First-principles data

Within SOGGA11, a neutral silver antisite on the gallium site in Sr2AgGa [P4/mmm, no. 123] (supercell of 32 atoms) is found to have an electronic density of states near the Fermi level (within about 0.4 eV) of 0.695 states/eV per atom.

Bismuth at the scandium position in Sc2Zr3N4 [P-3m1, no. 164] (1 out of 8) was studied in HSE06, where its electronic density of states near the Fermi level (within about 0.4 eV) equals 0.245 states/eV per atom.

Within GFN1-xTB (tight binding), Ti2WMoSe8 [Imm2, no. 44] is found to have an electronic density of states near the Fermi level (within about 0.4 eV) of 0.597 states/eV per atom.

Within HSE06, Hf substituting for W in Ta3W [P4/mmm] (1 in 8) is found to have an electronic density of states near the Fermi level (within about 0.4 eV) of 0.909 states/eV per atom.

Within r2SCAN, a neutral aluminum-site vacancy in Ga2AlNAs2 [Cm, no. 8] (supercell of 36 atoms) is found to have an electronic density of states near the Fermi level (within about 0.4 eV) of 0.202 states/eV per atom.

Ca substituting for Hf in 1T-HfTe2 [P-3m1] (1 in 9) was studied in rVV10, where its electronic density of states near the Fermi level (within about 0.4 eV) equals 0.293 states/eV per atom.

Within optB88-vdW, oxygen at the sulfur position in tantalum disulphide [R-3m, no. 166] (x_O = 3.12%) (remark: doubtful: a reported test of magnetic order or of stability may not show what is said of it) is found to have an electronic density of states near the Fermi level (within about 0.4 eV) of 0.365 states/eV per atom.

Tin at the gallium position (13-fold site) in YRuCo2Ga4 [R-3m, no. 166] (1 out of 16) was studied in r2SCAN, where its electronic density of states near the Fermi level (within about 0.4 eV) equals 0.516 states/eV per atom.

Within r2SCAN+D3(BJ)-ATM, a neutral calcium-site vacancy (next to 3 Al, 6 Ca and 5 Mg) in Ca3Mg2Al [Cmmm, no. 65] (supercell of 36 atoms) is found to have an electronic density of states near the Fermi level (within about 0.4 eV) of 0.668 states/eV per atom.

Within HSE06, aluminum at the carbon position (site 1 of 3) in GeSi12C3 [Cm, no. 8] (1 out of 6) is found to have an electronic density of states near the Fermi level (within about 0.4 eV) of 0.089 states/eV per atom.

A neutral bromine-site vacancy in potassium hexabromoiridate [Fm-3m, no. 225] (supercell of 36 atoms) was studied in MS-B86bl, where its electronic density of states near the Fermi level (within about 0.4 eV) equals 0.722 states/eV per atom.

Within PBEsol, a neutral tin-site vacancy (site 1 of 2) in ScPd12Sn3 [P4/mmm, no. 123] (supercell of 32 atoms) is found to have an electronic density of states near the Fermi level (within about 0.4 eV) of 0.663 states/eV per atom.

Within HSE12, a neutral zinc antisite on the molybdenum site in MoPd6Zn [P4/mmm, no. 123] (supercell of 32 atoms) is found to have an electronic density of states near the Fermi level (within about 0.4 eV) of 0.330 states/eV per atom.

Lead at the gold position in L10 AuCu [P4/mmm, no. 123] (1 out of 16) was studied in WC (remark: doubtful: it relaxed to a cell whose proportions differ from the given one's by over 8%), where its electronic density of states near the Fermi level (within about 0.4 eV) equals 0.293 states/eV per atom.

Within r2SCAN, SrMo6PS7 [P1, no. 1] (near configuration) (remark: doubtful: the cells may differ in a second way, such as a distortion that only some of them made, so their differences needn't come from the stated change) is found to have an electronic density of states near the Fermi level (within about 0.4 eV) of 0.378 states/eV per atom and a pair interaction energy E_int (negative values indicate attraction) of -0.950 eV.

Within PBEsol, a neutral Ca vacancy (12-fold site) in Ca4Cu [Pm-3m] (40-atom cell) is found to have an electronic density of states near the Fermi level (within about 0.4 eV) of 1.023 states/eV per atom.